First-principles data

With PBEsol, we obtain for monazite-type PbSeO<sub>4</sub>(001) (10.5 Å thick) a valence band maximum below the vacuum level of 7.54 eV.

Calculations on AgAsO<sub>3</sub>(110) (space group #12) (4.1 Å thick) with HSE06 yield an EA of 4.05 eV.

With r2SCAN, we obtain for the neutral indium vacancy (next to 11 In and 1 Sr) in SrIn<sub>8</sub> (space group #139) (27-site supercell) a DOS within ~0.4 eV of E<sub>F</sub> of 0.441 states/eV per atom.

Calculations on the neutral copper vacancy (site 3 of 4) in Cu<sub>9</sub>Zn<sub>2</sub>Ge (space group #123) (48-site supercell) with r2SCAN yield a mean outward NN displacement Δr around the defect of -0.025 Å and a largest displacement of a host atom of 0.028 Å.